Rh in Fm-3m, Al on Rh's site; DFT-PBEsol (remark: this method missed its lab check); defect relaxation volume: 0.0 Å3; slope of the defect formation energy versus biaxial strain in the (111) plane (tensile positive): 0 meV/%; slope of defect formation energy vs. axial tensile strain, uniaxial stress in the [100] direction: 0 meV/%
Σ29 (730)[001] symmetric tilt grain boundary in bcc W; DFT-PBEsol (remark: the same calculation in r2SCAN missed its lab check); GB energy: 2.824 J m-2